Task: estimate the TASK on r²SCAN geometries result for Si₃Ge (P-4m2) doped with arsenic to 3.8×10²⁰ cm⁻³ (3.12% of the germanium sites) (periodically doped ordered alloy, neutral impurities, r2SCAN cell parameters from before doping, excluding SOC) (remark: the same calculation in HSE06 missed its lab check).
Answer: theoretical bandgap shift of the undoped host with the same number of added electrons and a uniform compensating background -0.014 eV

Task: estimate the binary-encounter-Bethe (BEB) theory on Hartree-Fock orbitals with an ωB97M-V threshold result for gaseous GaMe(AsH3) (name: (arsine)(methyl)gallium) (remark: not checked against measurements).
Answer: maximum total EI cross section 12.0 Å² and electron energy at which the ionization cross section peaks 62 eV

Q: What does HSE06 hybrid DFT give for oxygen vacancy near the SiO₂/Si(110) interface (distance to interface 2 = 4.7 Å, in a-SiO₂, Si coordination number 2) (remark: one site in one model; one charge is only metastable; this method missed its lab check)?
A: The (+1/0) charge transition level above the VBM of amorphous SiO₂ is 1.10 eV and the E_CBM(a-SiO₂) − ε(+1/0) is 6.37 eV.

Q: What does r2SCAN meta-GGA give for the Ru-P pair (Ru on Cu's site and P on Cu's site) in Cu (Fm-3m) (108-site supercell, 3.63 Å apart, on lattice sites 3.57 Å apart, sharing 4 host neighbours) (remark: this method missed its lab check on indium's pairs in Cu and Ag)?
A: The binding energy (positive for attraction) is -0.099 eV.

Q: What does harmonic transition-state theory on r²SCAN+rVV10//rev-vdW-DF2 give for the reaction N(CH3)2* + NH3* → HN(CH3)2* + NH2* on Mo/N-terminated β-Mo2N(001) (remark: the same calculation in rev-vdW-DF2 missed its lab check on barriers)?
A: The log10 of the reverse reaction rate per site in s⁻¹ at unit coverages and 300 °C is 11.4.

Task: estimate the optB88-vdW//rev-vdW-DF2 result for SiCl₂ adsorbed on the TiSi₂ (131) facet terminated by silicon and titanium (C54 structure, a axis shortest, c axis longest) (remark: the same calculation in rev-vdW-DF2 missed its lab check on binding energies; some starts fell apart, so it may be short-lived).
Answer: ΔG_ads (harmonic approximation, 200 °C, 10 Pa) -2.00 eV, ΔG_ads (harmonic approximation, 300 °C, 10 Pa) -1.74 eV and ΔG_ads (harmonic approximation, 400 °C, 10 Pa) -1.48 eV

Q: What does DFT (PBEsol) give for ZrO₂ (polar orthorhombic, Pca2_1) co-doped with Gd on 12.5% and Si on 6.25% of cation sites, with charge-compensating vacancies on 3.12% of the O sublattice (at zero stress, single quasirandom Zr₂₆Gd₄Si₂O₆₂ supercell without domain walls, tensor axes: 1 long axis, 3 along P (P = 0 in fluorite)) (remark: not checked against measurements; the polar phase is strongly distorted)?
A: The stress-form piezoelectric constant (e31) is 1.67 C/m², the stress-form piezoelectric constant (e32) is -0.53 C/m², the stress-form piezoelectric constant (e15) is 0.16 C/m² and the stress-form piezoelectric constant (e24) is 0.96 C/m².

Task: estimate the ωB97M-V/C-PCM//B3LYP-D4 result for the acid hydrolysis of the Si-N bond in the silicon oxynitride cluster model Si(OSiH₃)₂(NH₂)-NHSiH₃ by aqueous H₃O⁺ (associative pathway, 3 additional explicit waters, etchant concentration 1 mol/L) (remark: this method missed its lab check).
Answer: ΔG_RC relative to isolated reactants (T = 25 °C) -0.4 kJ mol⁻¹, Gibbs free energy of the first transition state (Si-O bond formation) relative to the separated reactants at 25 °C 17.4 kJ mol⁻¹, Gibbs free energy of the first intermediate (adduct) relative to the separated reactants at 25 °C -1.7 kJ mol⁻¹, relative free energy at 25 °C of the adduct formed as the second intermediate, with the sum of the isolated reactants set to zero 21.9 kJ mol⁻¹, Gibbs free energy change at 25 °C from the isolated reactants to the third transition state (transfer of hydrogen) 21.1 kJ mol⁻¹ and ΔG(INT3, adduct) vs. separated reactants at 25 °C -29.3 kJ mol⁻¹